Computed values

Calculations on the pre-reaction complex of the gas-phase protolysis MoCl4 + PH3 → Mo(PH2)Cl3 + HCl (multiplicity = 3) with ωB97X-D3(BJ) yield an entropy difference ΔS vs. free reactants (298 K, 1 bar) of -145.4 J/(mol K), a sum of Hirshfeld atomic charges Σq over the fragment from reactant 1 of -0.23 e and a net spin population on the first reactant fragment of 1.96.

Calculations on anion-doped polar o-Hf0.5Zr0.5O2 with 1.56% of the anion sites occupied by C and 1.56% of the O sites vacant as charge compensation (zero stress, one Hf16Zr16CO62 special quasirandom structure (SQS)) with DFT (LDA) yield a mean strain-clamped static permittivity, electronic plus ionic of 24.8, an εa at fixed strain (static, long axis) of 20.3, a static dielectric constant along b at fixed strain of 27.2 and a static dielectric constant parallel to the polarization axis c at constant strain of 26.8.

With r2SCAN+rVV10, we obtain for the reaction Cr* + F* + H(Me2amd)(g) → Cr(Me2amd)* + HF(g) (Me2amd = N,N'-dimethylacetamidinate) at a top Cr atom (originally bonded to 5 F) on CrF3(01-12) at its fivefold site (1.27 nm² cell) (remark: not checked against measurements) a reaction energy for uptake of the ligand of -1.64 eV.

Calculations on polar orthorhombic (Pca21) HfO2 with Ce on 12.5% of the cation sites ((001) film at -2% biaxial strain, one quasi-random Hf28Ce4O64 cell, uniform polarization reversal through the tetragonal structure) with DFT (LDA) (remark: not checked against measurements) yield an energy barrier to polarisation reversal, ΔEb of 46.4 meV per formula unit, an energy of the switched state relative to the initial state, with the dopant sites unchanged of 5.9 meV per formula unit and a Ps = ΔP/2 along the c axis of 54.9 μC/cm2.

With transition-state theory on r2SCAN+rVV10, we obtain for a single Ti adatom on Au(111) under 3% of biaxial tension (remark: not checked against measurements; the adatom is metastable, as it's lower once it enters or rearranges the surface; functionals disagree on its spin; the prefactor is assumed, and may be tenfold off) an exchange rate per path with a surface atom at 25 °C of 1.5e+11 s⁻¹.

With r2SCAN+rVV10//rev-vdW-DF2, we obtain for the reaction H2O2* → 2 OH* on Rh(111) precovered with 1.9 (MeCp) per nm² (1.57 nm² of surface per periodic cell) (remark: the same calculation in rev-vdW-DF2 missed its lab check on clean surfaces' barriers; the slab's lower magnetic state isn't used; the clean surface's value is doubtful; the clean surface's cell may differ in width) a coverage-induced shift of the transition-state energy from its clean-surface value, both relative to the gas phase of 0.02 eV.

Calculations on Sr_Hf-Sn_Hf in monoclinic hafnia (charge -1, spin 1/2, about C1 symmetry, nucleus: Hf with 7 O at 2.04 to 2.21 Å, 2.17 Å from the atom with the most spin) with PBEsol on HSE06 geometries (remark: this charge is never the stable one; the isotropic part lacks core polarization) yield an isotropic hyperfine coupling constant of ¹⁷⁷Hf of -8.60 MHz and a ¹⁷⁷Hf anisotropic hyperfine parameter b (A∥ = a + 2b) of -0.40 MHz.

Calculations on interstitial O near the interface of amorphous HfO2 on amorphous InGaZnO4 (6.9 Å into the amorphous InGaZnO4 from interface 2, bonded to 1 In + 1 O + 1 Zn at charge 0, bonded to 1 Ga + 3 Zn at charge -2) with TASK (remark: one site in one model; a metastable level in HSE06; includes a wider rearrangement of the stack; the same calculation in HSE06 missed its lab check) yield a 0/-1 CTL referenced to the VBM of amorphous InGaZnO4 of 1.35 eV.

Calculations on interstitial Ag in MgAl2O4 spinel [Fd-3m] with DD-RSH-CAM yield a minimum Ag–O interatomic distance in charge state +5 of 1.94 Å, a minimum Ag–O interatomic distance in charge state +3 of 2.05 Å, a minimum Ag–O interatomic distance in charge state +2 of 1.97 Å, a minimum Ag–O interatomic distance in charge state +1 of 2.01 Å and a minimum Ag–O interatomic distance in charge state -1 of 2.17 Å.

Calculations on As_In near the HfO2/In-terminated InAs(001) interface (in the InAs slab, 0.9 Å away from its lower cation-terminated (001) boundary with HfO2 (interface no. 2), bonded neighbours 2 As and 2 O) with hybrid DFT (HSE06) (remark: one site in one model) yield a total spin moment in charge state +1 of 1 μB, an As–O bond length, the shortest bond of the As atom, in charge state +1 of 1.743 Å, an IAO charge on the arsenic atom (q = +1) of 1.04 e and a maximum on-site spin moment from Hirshfeld partitioning, on As, charge state +1 of 0.41 μB.

Calculations on the reaction Si-N + CH3OH → Si-OCH3 + H-N of one molecule with one Si-N bond in Si2N2O in non-crystalline form (cleavage of one typical 1.69 Å bond between the attacked Si (bonded to 1 O, 3 N) and N (bonded to 3 Si, at 90° and 156° to the cleaved bond)) with PBE0-D3(BJ) on r2SCAN+rVV10 geometries (remark: a learned potential made the glass; the attacked bond doesn't fully break) yield a calculated Eg (Γ point, TS) of 5.05 eV and a calculated supercell band gap at Γ in the product state of 5.02 eV.

Calculations on the reaction SiH3CH3* → CH3* + SiH3* on Si-terminated MnP-type RhSi(011) (axes b < a < c) precovered with 20.2 Rh per nm² (1.58 nm² of surface per periodic cell) with RPBE//rev-vdW-DF2 (remark: it may split as it lands; the path may rise further; only an estimate, as no saddle converged; further bonds break past the saddle) yield an activation barrier relative to the adsorbed reactant of 0.07 eV.

Calculations on NH2 adsorbed on bare WC(0001), ending in W (coverage 1.14 per nm², intact) with vdW-DF2 (remark: the same calculation in r2SCAN+rVV10 missed its lab check; at best metastable, as a reacted form is lower in r2SCAN+rVV10) yield a ΔE_ads (negative means binding) of -3.27 eV.

With hybrid DFT (HSE06), we obtain for H_i-P_C in 4H-silicon carbide [#186] (cubic-like C lattice site (k), N↑ − N↓ = 0 at charge +2 and 1 at charge +1 (moments in μB), local-minimum but not lowest-energy structure at charge +1) (remark: one charge is never the lowest (negative U); it has rearranged away from the named sites; the pair isn't bound at some charges) a (+2/+1) defect level above the top of the valence band of 2.69 eV and a (+2/+1) defect level below the bottom of the conduction band of 0.45 eV.

With RPBE//rev-vdW-DF2, we obtain for MoOCl3* + Si* → MoOCl2* + SiCl* over Mo(110) at an Si precoverage of 10.7 per nm² (1.12 nm² of surface per periodic cell) (remark: the surface itself rearranges) a coverage-induced shift of the transition-state energy from its clean-surface value, both relative to the gas phase of 1.85 eV.

With DFT-PBEsol, we obtain for diffusion of interstitial Co in C-type scandia (path: the lowest for long-range travel, charge +1) (remark: the supercell may bias an open shell's anisotropy; not checked against measurements) a lowest principal value of the elastic dipole difference, saddle point minus orientation-averaged ground state (positive = expansive) of -2.8 eV, a middle eigenvalue of ΔP = P_saddle − ⟨P_ground state⟩, with ⟨ ⟩ the average over orientations (positive for lattice expansion) of 7.2 eV and a maximum eigenvalue of the elastic dipole difference P_saddle − ⟨Pgs⟩, with ⟨ ⟩ the average over orientations (positive = expansive) of 8.4 eV.

Calculations on the point defect Be_Al in alpha-aluminum oxide [#167] (charge +2, spin 3/2, about C3 symmetry, nucleus: Al with 6 O at 1.85 to 1.97 Å, 3.41 Å from the atom with the most spin, mean of 3 alike) with PBEsol on HSE06 geometries yield an aluminum-27 nuclear quadrupole coupling eQV_zz/h of 1.80 MHz and a net unpaired spin inside the atomic Voronoi polyhedron of 0.000 electrons.

With PW6B95-D3(BJ)//ωB97X-D3(BJ), we obtain for the gas-phase ligand exchange Al(CH3CH(CH3)O)(CH3)2 + SiCl(CH3)3 → Al(CH3)2Cl + Si(CH3)3(OCH(CH3)2) (remark: not checked against measurements) a ΔH‡(298 K) relative to separated reactants on the singlet surface of -19.9 kJ mol⁻¹.

With RPBE//rev-vdW-DF2, we obtain for N2H4* → 2 NH2* on acac-precovered Ir(111) (1.9 acac/nm²) (1.61 nm² cell, acac: acetylacetonate) (remark: not checked against measurements) a ΔE of reaction with adsorbates at infinite separation of -0.92 eV.

Calculations on a layer of adsorbed AlF on Al-terminated D0₂₃-ZrAl3(110) (1.47 nm² of surface per periodic cell) with r2SCAN+rVV10//rev-vdW-DF2 (remark: not checked against measurements; lies above a mixture of thinner and denser layers in rev-vdW-DF2) yield an integral adsorption energy per adsorbate at 2.0 nm⁻² (negative if bound) of -2.28 eV, an integral adsorption energy per adsorbate at 4.1 nm⁻² (negative if bound) of -2.27 eV, an integral adsorption energy per adsorbate at 6.1 nm⁻² (negative if bound) of -2.31 eV and an integral adsorption energy per adsorbate at 8.2 nm⁻² (negative if bound) of -2.36 eV.

With PBEsol on rescaled r2SCAN geometries, we obtain for a free-standing 0.76 nm thick (111) film of CoSi [P213] (12 atomic layers, unlike faces with the top one Co-terminated and cut 0.71 Å above the next Si layer, with 3 H atoms/nm² adsorbed in an ordered layer on the top face, 300 K, current along [10-1]) (remark: not checked against measurements; functionals differ widely on its moments) a ballistic-limit G/W of 2.14 G₀/nm, a ballistic conductance per unit area of 0.218 ×10¹⁵ S/m², a ratio of ballistic conductance per cross-sectional area to that of the bulk of 2.87, a conductivity relative to bulk at the same constant relaxation time of 1.77, a G↑/(G↑ + G↓) in the ballistic limit (↑ = majority spin) of 44 % and a ballistic conductance normalized to the clean-film value in the same crystallographic direction of 0.777.

With optB88-vdW//rev-vdW-DF2, we obtain for the reaction AlI3* + CuI* → AlI4* + Cu* on Al/Cu-terminated η2-CuAl(001) (axes b < c < a) (remark: the same calculation in rev-vdW-DF2 missed its lab check; only an estimate, as no saddle converged; further bonds break past the saddle) an activation energy Ea (reference: reactants adsorbed separately) of 1.02 eV.

With DFT (LDA), we obtain for rock salt AlN with B on 4.17% of the cation sites and Y on 4.17% of the cation sites (stress-free, one quasi-random Al44B2Y2N48 cell) (remark: the same calculation in r2SCAN+rVV10 missed its lab check) an energy difference from the wurtzite phase, E − E_wurtzite of 256.3 meV per formula unit.

With r2SCAN+rVV10, we obtain for wurtzite-structure AlN with 6.25% cation-site occupancy by silicon and 2.08% charge-compensating metal-site vacancies (biaxially strained (+2%) (0001) film, single Al44Si3N48 SQS, coherent polarization reversal through the layered hexagonal phase) an average displacement of the anions with respect to the cations of 1.112 Å and an effective charge of an anion over its travel of -3.03 e.

Calculations on a surface Ge atom (bonded to 3 Ge, and to Cl of the adsorbate; 0.1 Å below the adsorbate-free surface's top heavy atom) beside the adsorbed product of the step Ge-H* + BCl3 → Ge-Cl* + BHCl2 on (2×1)-reconstructed Ge(100) surface with each dimer atom capped by one H (surface coverage 0.78 nm⁻²) with HSE06 ΔSCF on r2SCAN+rVV10 geometries (remark: a 3p hole stands in for the 3d one; the product may have lower forms) yield a binding energy Eb of the germanium 3d5/2 level with respect to the vacuum level of the surface without adsorbates (calibrated to one measured line) of 34.32 eV and a Ge 3d5/2 core-level shift with respect to the substrate line of 0.61 eV.

Calculations on a w-ZnO(0001) parallel-plate capacitor (RuAl(110) plates, shorted, V = 0) (8 cation layers thick, CsCl-type RuAl strained to match the film, abrupt interfaces, single domain) with RPBE on r2SCAN+rVV10 geometries (remark: not checked against measurements; the electrode is strained by up to 6.2%; an electrode reconstructed; carriers spilled into the film in r2SCAN+rVV10, so barriers and fields reflect a pinned band edge, not the interface) yield an E⊥ in the film (normal to the film plane, negative if opposing P) of 5.9 MV/cm.

With DFT (r2SCAN), we obtain for an O atom (bonded to 4 In; 3.07 Å from the defect) at an O vacancy holding one H (charge +1; as H on metal; the missing O was bonded to 3 In and 1 Ga; nearest metals Ga at 1.8 Å, In at 2.2 Å, In at 2.3 Å, In at 2.8 Å and Ga at 3.4 Å) in non-crystalline In-Ga oxide of metal composition In:Ga = 3:1 (remark: such values missed their lab check; a learned potential made the glass) a nuclear quadrupole coupling constant C_Q of ¹⁷O of -2.41 MHz and an asymmetry parameter η of the electric field gradient tensor of 0.85.

Calculations on the reactant complex of the gas-phase protolysis WH2Cp2 + CH3CH(CH3)OH → WH(CH3CH(CH3)O)Cp2 + H2 (singlet state) with ωB97X-D3(BJ) yield a length of the W–H bond that is cleaved in the reaction of 1.71 Å, a Mayer bond order for the tungsten–hydrogen bond that undergoes cleavage in the reaction of 0.86, a length of the H–O bond that is cleaved in the reaction of 0.98 Å, a Mayer bond order for the hydrogen–oxygen bond that undergoes cleavage in the reaction of 0.91, a W–O separation for the bond created by the reaction of 3.72 Å and a bond order (Mayer) of the W–O bond formed on going from reactants to products of 0.00.

Calculations on F on O's site next to Li on Ga's site in β-Ga2O3 [C2/m] (charge 0, spin 1/2, on the Ga site with 4 O at a mean 1.84 Å and the O site with 3 Ga at a mean 1.91 Å, about C1 symmetry) with PBEsol on HSE06 geometries yield a net spin magnetization summed over all F sites of 0.00 electrons, a net spin magnetization summed over all Ga sites of -0.02 electrons, a net spin magnetization summed over all Li sites of 0.00 electrons and a net spin magnetization summed over all O sites of 1.02 electrons.

Calculations on the ledge along [3-31] on the (110)-oriented surface of tungsten disilicide (C11b structure, unreconstructed, monolayer-high step) with r2SCAN+rVV10 on rescaled PBEsol geometries (remark: not checked against measurements; fitted to a few narrow terraces) yield an A in the step energy per length β(w) = β0 + A/w² (w = terrace width) of 561 meV Å.

With binary-encounter-Bethe (BEB) theory on G0W0 levels//ωB97X-D3(BJ), we obtain for gaseous InH (name: indium monohydride) (remark: not checked against measurements) a k_ion (Maxwellian electrons, kBT = 2 eV) of 6.7e-16 m³/s, a k_ion (Maxwellian electrons, kBT = 3 eV) of 3.4e-15 m³/s, a k_ion (Maxwellian electrons, kBT = 5 eV) of 1.5e-14 m³/s and a k_ion (Maxwellian electrons, kBT = 10 eV) of 5.4e-14 m³/s.

Calculations on interstitial Fe in ferroelectric LiTaO3 [R3c] with r2SCAN with HSE06 band edges (remark: a lower state may be missing; a charge may not be stable) yield a lower limit of the stable charge states of -2 e.